DFT results

r2SCAN meta-GGA predicts that TaNbW2O8 (space group Cmm2) has an average DOS within approximately ±0.4 eV of the Fermi level of 0.338 states/eV per atom.
r2SCAN meta-GGA gives CaIn2 (space group P63/mmc) an average DOS within approximately ±0.4 eV of the Fermi level of 0.140 states/eV per atom.
DFT-LDA gives OsFe3B8 (space group Amm2) an average DOS within approximately ±0.4 eV of the Fermi level of 0.338 states/eV per atom.
r2SCAN meta-GGA gives the hafnium niobium nitride HfNbN2 (space group Imma, orthorhombic) (at a pressure of 10 GPa) an average DOS within approximately ±0.4 eV of the Fermi level of 0.351 states/eV per atom.
PBE+D3(BJ) gives the molybdenum rhenium sulfide Mo3ReS8 (space group P-6m2, hexagonal) (+1.5% (0001) biaxial strain) (remark: doubtful) an average DOS within approximately ±0.4 eV of the Fermi level of 0.272 states/eV per atom and a spin polarization around the Fermi energy of 15.56 %.
DFT (PBEsol) gives the niobium tungsten vanadium oxide NbWV2O8 (space group P2/m, monoclinic) an average DOS within approximately ±0.4 eV of the Fermi level of 0.511 states/eV per atom, a spin polarization around the Fermi energy of 66.65 % and a largest local magnetic moment (spin contribution) of 1.602 μ_B.
r2SCAN meta-GGA predicts that the molybdenum titanium vanadium oxide Mo2TiVO8 (space group Pmmm, orthorhombic) (remark: doubtful: the cell isn't fully relaxed) has an average DOS within approximately ±0.4 eV of the Fermi level of 0.461 states/eV per atom, a spin polarization around the Fermi energy of 31.32 % and a largest local magnetic moment (spin contribution) of 1.426 μ_B.
revPBE gives the molybdenum tantalum vanadium oxide MoTa2VO8 (space group Cm, monoclinic) an average DOS within approximately ±0.4 eV of the Fermi level of 0.288 states/eV per atom, a spin polarization around the Fermi energy of -1.57 % and a largest local magnetic moment (spin contribution) of 2.000 μ_B.
LAK gives ordered Hf0.25Ti0.75Si (space group P21/m, monoclinic) (ε_[100] = -0.75%, uniaxial) an average DOS within approximately ±0.4 eV of the Fermi level of 0.334 states/eV per atom.
DFT (PBEsol) predicts that ScRh6C2S2 (space group Pm) (+3% biaxial strain in the (100) plane) has an average DOS within approximately ±0.4 eV of the Fermi level of 0.540 states/eV per atom, an energy relative to the unstrained structure of 8.220 meV/atom and a direction-averaged in-plane stress σ_ip (positive for tension) of 2.324 GPa.
PBE+D3(BJ) gives Re2W2S4TeSe3 (space group Pm, monoclinic) (at a pressure of 0.5 GPa) an average DOS within approximately ±0.4 eV of the Fermi level of 0.390 states/eV per atom.
DFT-LDA gives Ir11Ni (space group P-6m2) (+1.2% uniaxial strain along [1-100]) an average DOS within approximately ±0.4 eV of the Fermi level of 1.319 states/eV per atom.